Simulation summary

| Formula | Case | Functional | Remark | Result |
|---|---|---|---|---|
| excess chlorine atom in a-W₂N | average over simulation cells | DFT (r2SCAN) | not checked against measurements; a cell of the glass isn't fully settled; the settled glass's own saddles weren't calculated, which makes the barrier unsure; an unconverged hop may be higher; the glass itself settled at a saddle, which makes this unsure; leaves out a cell with no converged saddle; a learned potential made the glass | zero-point correction to the activation energy of permeation (from Cl2 gas) 0.03 eV |
| amorphous In-Zn mixed oxide with a molar In-to-Zn ratio of 5:1 | O atom (bonded to 4 In; to 3 In without the defect; 3.68 Å from the defect) at an O vacancy with one H 2.8 Å away (charge -1; as H on metal; the missing O was bonded to 3 In; the metals nearest to the vacant site are In at 1.5 Å, In at 1.9 Å, In at 2.3 Å, In at 2.8 Å and In at 3.4 Å) | DFT (r2SCAN) | not checked against measurements; a learned potential made the glass; metals trap two of the electrons, and in HSE06 such forms are almost never as stable as charge +1; without the cell's charged background, about 0.2 eV higher per unit of positive charge; with the core hole its sign may differ | initial-state O 1s binding-energy shift (relative to its element's mean in the defect-free film) -0.01 eV; initial-state O 1s binding-energy shift (relative to the same atom without the defect) -0.01 eV |
| fluorinated monoclinic HfO₂(1̄11) surface (18.3 F/nm²) | surface Hf atom (bonded to 3 O, 4 F and H; 2.2 Å below the adsorbate-free surface's top heavy atom) beside intact adsorbed SiH3(NiPr2), surface concentration Γ = 0.76 nm⁻² | r2SCAN on r2SCAN+rVV10 geometries | the surface is metastable, as it has a lower form; a bond of the surface opens | Bader charge of Hf (ground state) 2.67 e |
| the aqueous cleavage of the V-O bond of VO(OH)2-OVO(OH)2 (a cluster model of V2O5) by HF | 3 further explicit waters, etchant at 1 mol/L, a path on which the metal first binds the new group | ωB97M-V/C-PCM//B3LYP-D4 | this method missed its lab check; includes the metal's uptake of water; the metal may hold too few waters; forms with a further bridge, which can be much lower, were left out | Gibbs energy of the reactant complex relative to the separated reactants (25 °C) 33.0 kJ/mol; Gibbs energy of the first intermediate relative to the separated reactants (with the bond whole and a new group other than water on the metal, 25 °C) 6.7 kJ/mol; Gibbs energy of the second transition state relative to the separated reactants (H transfer, 25 °C) 67.9 kJ/mol; Gibbs energy of the second intermediate relative to the separated reactants (with the bond whole and a new group other than water on the metal, 25 °C) 38.0 kJ/mol; Gibbs energy of the third transition state relative to the separated reactants (V-O breaks, 25 °C) 51.1 kJ/mol |